Task: estimate the HSE06+D3(BJ) result for HfTi2S6 (C2/m, monoclinic).
Answer: optical transition energy (median) 3.713 eV

Q: What does DFT (r2SCAN) give for the point defect Tc_Re in Li5ReN4 (Pmmn, orthorhombic) (1 in 4)?
A: The optical transition energy (median) is 6.273 eV.

Q: What does ωB97X give for LaAgSeSO8 (P3m1, trigonal)?
A: The optical transition energy (median) is 17.81 eV.

Q: What does hybrid DFT (HSE06) give for Sr8SnPbO12 (R-3, rhombohedral)?
A: The optical transition energy (median) is 9.943 eV.

Task: estimate the DFT (PBEsol) result for Mg2TeSe (P4/mmm, tetragonal).
Answer: optical transition energy (median) 4.706 eV and excess enthalpy over a mechanical mixture of Fm-3m MgSe and Fm-3m MgTe 53.67 meV per atom

Task: estimate the DFT (r2SCAN) result for Ga2B2As3Sb (P1, triclinic).
Answer: optical transition energy (median) 4.285 eV

Task: estimate the DFT (r2SCAN) result for the point defect Hg_Cd in wurtz-stannite Li2CdGeO4 (1 in 4).
Answer: optical transition energy (median) 9.483 eV

Task: estimate the PBE0 result for Mg2Zn4Se4TeS (Cm, monoclinic).
Answer: optical transition energy (median) 7.212 eV

Task: estimate the SCAN0 result for Sn (P43212) (remark: doubtful).
Answer: optical transition energy (median) 2.562 eV

Q: What does rev-vdW-DF2 give for Sn4Se3S (Cm, monoclinic)?
A: The optical transition energy (median) is 2.150 eV and the excess enthalpy over a mechanical mixture of Cmcm SnSe and Cmcm SnS is 4.195 meV per atom.

Q: What does hybrid DFT (HSE06) give for HfZrSi2O8 (I-4m2)?
A: The optical transition energy (median) is 12.11 eV.

Q: What does ωB97X give for Li4Hf3TiRh4Pb4 (P-43m, cubic)?
A: The optical transition energy (median) is 7.851 eV.

Q: What does hybrid DFT (HSE06) give for CuAg3Zn2Zr2Se8 (C2, monoclinic)?
A: The optical transition energy (median) is 4.670 eV.

Q: What does hybrid DFT (HSE06) give for Cs2CuAuCl6 (I4/mmm)?
A: The optical transition energy (median) is 5.434 eV.

Task: estimate the BEEF-vdW result for AlGeS3 (P-31m, trigonal).
Answer: optical transition energy (median) 5.843 eV

Q: What does CAM-B3LYP give for CsHg2TlTe3Se (P1)?
A: The optical transition energy (median) is 7.036 eV.

Task: estimate the hybrid DFT (HSE06) result for Sc2SiGeO7 (Imma, orthorhombic).
Answer: optical transition energy (median) 10.83 eV

Q: What does hybrid DFT (HSE06) give for Os2SiGe (P21)?
A: The optical transition energy (median) is 4.647 eV and the excess enthalpy over a mechanical mixture of P213 OsGe and P213 OsSi is 13.14 meV per atom.

Q: What does DFT (r2SCAN) give for MgZn2Se2Te (Cm)?
A: The optical transition energy (median) is 5.662 eV.

Task: estimate the DFT (r2SCAN) result for Ag3TeS3F (R3m).
Answer: optical transition energy (median) 4.923 eV

Task: estimate the DFT (PBEsol) result for AlIn5Ga6O18 (P1, triclinic).
Answer: optical transition energy (median) 8.303 eV and excess enthalpy over a mechanical mixture of P61 InGaO3 and P61 AlGaO3 8.720 meV per atom

Task: estimate the hybrid DFT (HSE06) result for Zn3TeSe2 (I212121, orthorhombic).
Answer: optical transition energy (median) 4.974 eV

Q: What does LC-ωPBE give for IrRhP4 (Pc, monoclinic)?
A: The optical transition energy (median) is 9.387 eV.

Task: estimate the vdW-DF2 result for the point defect Zn_Cd in NiCdF6 (R-3, rhombohedral) (1 in 4).
Answer: optical transition energy (median) 2.970 eV

Task: estimate the rev-vdW-DF2 result for HfSSe (P21/m, monoclinic).
Answer: optical transition energy (median) 3.038 eV

Task: estimate the DFT (PBEsol) result for FeOs3In12 (Amm2, orthorhombic).
Answer: optical transition energy (median) 2.453 eV and excess enthalpy over a mechanical mixture of P42/mnm OsIn3 and P42/mnm FeIn3 3.012 meV per atom

Q: What does DFT (r2SCAN) give for BaCu2O2 (I41/amd, tetragonal)?
A: The optical transition energy (median) is 5.114 eV.

Task: estimate the DFT (PBEsol) result for Sn3Pb3O8 (Pm, monoclinic).
Answer: optical transition energy (median) 4.100 eV and excess enthalpy over a mechanical mixture of Pbam Pb3O4 and Pbam Sn3O4 156.2 meV per atom

Q: What does DFT (PBEsol) give for zincblende BP (F-43m, cubic)?
A: The optical transition energy (median) is 5.891 eV.

Task: estimate the mBJ result for In6TeO12 (R-3).
Answer: optical transition energy (median) 10.70 eV

Task: estimate the hybrid DFT (HSE06) result for InGaZnO4 (Cm, monoclinic).
Answer: optical transition energy (median) 10.91 eV

Q: What does hybrid DFT (HSE06) give for Ge2O3 (R-3, rhombohedral)?
A: The optical transition energy (median) is 9.068 eV.